When substitutional Ta (Ta_Si) in diamond cubic Si (charge 0, spin 1/2, about D2d symmetry, nucleus: Si with 3 Si at 2.35 Å and 1 Ta at 2.51 Å, 2.51 Å from the atom with the most spin, mean of 4 alike) is calculated with r2SCAN on HSE06 geometries (remark: the isotropic part lacks core polarization), the isotropic ²⁹Si hyperfine parameter A_iso is 25.8 MHz and the ²⁹Si dipolar hyperfine coupling T (A∥ = a_iso + 2T) is 0.75 MHz.

When a Zn atom (neighbours O at 1.95, 1.96 and 1.97 Å; H at 1.64 Å; nearest metal Zn at 2.77 Å; 1.64 Å from the defect) at interstitial H (charge -1; as H on metal; nearest metals Zn at 1.6 Å, Zn at 1.7 Å, Ga at 2.3 Å, Zn at 2.9 Å and Zn at 3.0 Å) in amorphous In-Ga-Zn-O (In:Ga:Zn = 1:3:6) is calculated with HSE06 on r2SCAN geometries (remark: such values missed their lab check; a learned potential made the glass; usually not the lowest form at this charge), the ⁶⁷Zn quadrupolar coupling constant C_Q is 19.3 MHz and the η (EFG) is 0.37.

When an O atom (bonded to 1 In, 2 Ga and 1 Zn; 3.18 Å from the defect) at an O vacancy (charge 0; the missing O was bonded to 2 In and 2 Ga; nearest metals In at 1.9 Å, Ga at 2.2 Å, In at 2.3 Å, Ga at 2.4 Å and In at 2.9 Å) in amorphous In-Ga-Zn-O (In:Ga:Zn = 3:2:1) is calculated with HSE06 on r2SCAN geometries (remark: such values missed their lab check; a learned potential made the glass), the ¹⁷O quadrupolar coupling constant C_Q is 3.26 MHz.

We ran r2SCAN+rVV10 on a surface O atom (bonded to Si, and to Mo of the adsorbate; 0.4 Å below the adsorbate-free surface's top heavy atom) beside the adsorbed product of the step O-MoCl4* + HCOOH → O-MoCl3(O2CH)* + HCl (earlier: MoCl5 binds at O-H and loses Cl as HCl) on α-cristobalite SiO2(101) with 4.9 Q³ silanols/nm² (coverage 0.61 × 10¹⁴ cm⁻²) (remark: the product may have lower forms) and found that its bonded O–Si distance is 1.68 Å and its r(O_surf–Mo_ads) is 1.79 Å.

When the reaction 1/2 H2(g) → H(surface) on nickel (100) surface, bare before adsorption, with 25.0 × 10¹⁴ H atoms/cm² adsorbed (0.96 nm² surface cell) is calculated with rev-vdW-DF2//r2SCAN+rVV10 (remark: r2SCAN+rVV10 missed its lab check; a rebuilt layer, which a real surface needn't reach; its electronic state is in doubt), the coverage-averaged reaction energy, 0 → this coverage is -0.34 eV and the mean energy change of the reaction on going from 16.6 nm⁻² to this coverage is 0.04 eV.

We ran r2SCAN+rVV10 on B2H6 on a distorted clean cubic TaN(100) surface (adsorbed as the whole molecule, 0.65 per square nanometre) (remark: the thin slab distorts; the surface is metastable, as it has a lower form; at best metastable, as a reacted form is lower in r2SCAN+rVV10) and found that its Bader charge on the adsorbate (net, positive for electron loss) is -0.17 e and its ΔΦ is -0.11 eV.

When the third transition state in the aqueous cleavage of the Si-N bond of Si(NH2)(OH)2-N(SiH3)2 (a cluster model of silicon nitride) by HF (3 further explicit waters, etchant at 1 mol/L, associative path; at this point: 2 H transfers) is calculated with ωB97M-V/SMD//B3LYP-D4, the Si–N(leaving group) Wiberg bond index is 0.41, the intrinsic atomic orbital (IAO) charge on the Si center is 1.88 e and the IAO atomic charge on the departing N atom is -1.09 e.

When an O atom (bonded to 2 In and 1 Ga; 3.26 Å from the defect) at an O vacancy (charge +2; the missing O was bonded to 2 In and 1 Zn; nearest metals In at 2.2 Å, Zn at 2.4 Å, In at 2.4 Å, In at 3.1 Å and Zn at 3.2 Å) in amorphous In-Ga-Zn-O (In:Ga:Zn = 2:1:1) is calculated with r2SCAN meta-GGA (remark: not checked against measurements; a learned potential made the glass; without the cell's charged background, about 0.2 eV higher per unit of positive charge; with the core hole its sign may differ), the initial-state ΔBE(O 1s) vs. the O mean in the defect-free film is -0.01 eV and the O 1s binding energy shift in the initial-state approximation, relative to the same atom without the defect is 0.04 eV.

We ran RPBE on r2SCAN geometries on Al diffusion via vacancies in MoN in Pnma (on the Mo site, paired with a V_Mo, axes b < c < a) (remark: not checked against measurements; the perfect host can distort, which makes this less sure; a structure wasn't relaxed in its final electronic state) and found that its vacancy–solute binding energy, positive for attraction is 0.44 eV.

When the surface reaction Al(C2H5)(CH3)(a) → Al(C2H5)(a) + CH3(a) over Al-terminated TiAl(110) (γ phase) is calculated with harmonic transition-state theory on rev-vdW-DF2 (remark: this method missed its lab check on barriers; no saddle, as the path falls straight to the products; a reactant or product has no intact minimum), the 300 °C reverse rate constant per site at unit coverages, log10(k/s⁻¹) is 11.1.

We ran rev-vdW-DF2 on r2SCAN+rVV10 geometries on the reaction P-O + NH3 → P-NH2 + H-O of one molecule with one P-O bond in BPSG with an atomic ratio B:P:Si = 3:2:14 (modeled as Si28B6P4O75) (one 1.56 Å bond chosen for a low-energy saddle point, first coordination shell 4 O around the attacked P and 1 B + 1 P around the leaving O, whose bond angle is 110°) (remark: barely checked against measurements; the glass is a bond-switching model; other bonds change too; probably about 0.2 eV too low, to judge by coupled cluster on molecules; the highest of 2 saddles; includes a lasting rearrangement of the glass) and found that its relative TS energy ΔE_TS (w.r.t. the gas-phase reactant and guest-free glass) is 0.98 eV.

We ran optB88-vdW//rev-vdW-DF2 on the reaction CCH2CH2CCCH2CHC* → CCH2CH2C* + CCH2CHC* on Ir(211) precovered with 3.7 O per nm² (1.09 nm² cell) (remark: the same calculation in rev-vdW-DF2 missed its lab check on clean surfaces' barriers; the layer rearranges into a higher form than its reference, and a lower one may exist) and found that its activation energy (E_a) relative to the adsorbed reactant state is 0.99 eV.

We ran RPBE//rev-vdW-DF2 on BN* → B* + N* on Si-terminated NiSi2(111) (remark: the surface itself rearranges) and found that its activation energy (E_a) relative to the adsorbed reactant state is 2.23 eV.

We ran PBEsol on rescaled r2SCAN geometries on a free-standing (110) slab, 0.45 nm thick, of TiN in Fm-3m (3 monolayers) (remark: not checked against measurements) and found that its excess energy with respect to bulk at 0 K is 0.815 eV atom⁻¹ and its (E − E_bulk)/A at 0 K (A the nominal surface area) is 3.13 J/m^2.

When an O atom (bonded to 3 In and 1 Zn; to 3 In without the defect; 2.09 Å from the defect) at an O vacancy holding two H (charge 0; as two H on metals; the missing O was bonded to 3 In and 1 Zn; nearest metals In at 2.1 Å, In at 2.2 Å, Zn at 2.3 Å, In at 3.1 Å and In at 3.2 Å) in amorphous In-Ga-Zn oxide (In:Ga:Zn = 10:1:1) is calculated with r2SCAN meta-GGA (remark: not checked against measurements; a learned potential made the glass; with the core hole its sign may differ), the initial-state ΔBE(O 1s) vs. the O mean in the defect-free film is -0.06 eV and the O 1s binding energy shift in the initial-state approximation, relative to the same atom without the defect is 0.38 eV.

When F substituting for O (F_O) in ferroelectric orthorhombic HfO2 (substitutional site 4a, first coordination shell 3 × Hf and 1 × O, average site-to-neighbour distance 2.21 Å) is calculated with r2SCAN with HSE06 band edges + a polaron self-interaction correction (remark: a charge may not be stable; such peaks were too low in GaN; this method missed its lab check on levels), the luminescence band maximum for radiative capture of a hole by the defect with charge 0 is 4.38 eV.

We ran B3LYP-D4/C-PCM on NH3-induced Si–Si bond scission in the silicon model cluster Si(OH)3–SiH3 in the aqueous phase (3 extra explicit H2O, [etchant] = 1 M, associative pathway) (remark: this method missed its lab check) and found that its Gibbs free energy rise ΔG (25 °C, between the two barrier-defining points of ωB97M-V) is 106.5 kJ mol⁻¹.

We ran HSE06 hybrid DFT on Pt substituting for Si (Pt_Si) in β-Si3N4 (charge -1, spin 1/2, about C1 symmetry, nucleus: Si with 4 N at 1.66 to 1.74 Å, 3.11 Å from the atom with the most spin) and found that its spin density integrated over the atom's Voronoi cell is 0.004 electrons, its atomic s spin population ρ_s (PAW sphere) is 0.001 electrons, its site-projected net spin of p character (PAW sphere) is 0.001 electrons and its d-projected spin magnetization within the atom's PAW sphere is 0.002 electrons.

We ran r2SCAN+rVV10 on a full inhibitor layer of bis(dimethylamino)dimethylsilane (bound by SiMe2(NMe2)2 + H* → SiC4H12N* + C2H7N) on Cu2O(100) with 5.6 bridging OH/nm² (model of native copper oxide) (grafting density 1.4 molecules/nm², 1.43 nm² simulation cell) and found that its mean interatomic distance of the Si-O bonds to the surface is 1.64 Å, its mean Bader charge summed over the atoms of a molecule's largest adsorbed fragment is 0.84 e and its change in the cell's dipole moment from the uninhibited surface (positive if its positive end points outward) is 0.35 e Å.

We ran PBE0-D3(BJ)//ωB97X-D3(BJ) on the electron-attachment-induced cleavage of vapor-phase MoCl2(CO) into neutral MoCl(CO) and the atomic chlorine anion (remark: not checked against measurements; a ground state's spin is unsure) and found that its thermodynamic threshold (T = 0 K) is 0.01 eV.

We ran HSE06 hybrid DFT on a N interstitial (N_i) in 4H-SiC (4H polytype, charge 0, spin 1/2, about Cs symmetry, nucleus: Si with 4 C at 1.79 to 1.88 Å, 1.79 Å from the atom with the most spin, mean of 2 alike) and found that its spin density integrated over the atom's Voronoi cell is 0.009 electrons, its atomic s spin population ρ_s (PAW sphere) is -0.004 electrons, its site-projected net spin of p character (PAW sphere) is -0.011 electrons and its d-projected spin magnetization within the atom's PAW sphere is 0.013 electrons.

When the gas-phase abstraction Ru(EtCp)2 + H → Ru(cyclo[C(CHCH3)CHCHCHCH])(EtCp) + H2 is calculated with r2SCAN-D4//ωB97X-D3(BJ) (remark: the same calculation in ωB97M-V missed its lab check on activation energies), the ΔH‡ (298 K, doublet path, vs. separated reactants) is -8.6 kJ mol⁻¹.

We ran HSE06 on r2SCAN geometries on an In atom (bonded to 5 O at 2.04 to 2.22 Å) in amorphous In-Ga-O with In:Ga = 3:1 (defect-free quenched configuration #1) (remark: such values missed their lab check, which had only other elements; a learned potential made the glass) and found that its ¹¹⁵In NMR quadrupolar coupling parameter C_Q is -214 MHz.

When wurtzite Al0.75Sc0.25N with Zr on 12.5% of the cation sites and compensating vacancies on 4.17% of the cation sites (stress-free, one quasi-random Al28Sc12Zr6N48 cell, single domain) is calculated with r2SCAN+rVV10 (remark: not checked against measurements), the piezoelectric coefficient e33 is 2.94 C/m2, the piezoelectric coefficient e31 is -0.63 C/m2, the piezoelectric coefficient e15 is -0.18 C/m2 and the e31,f is -2.46 C/m2.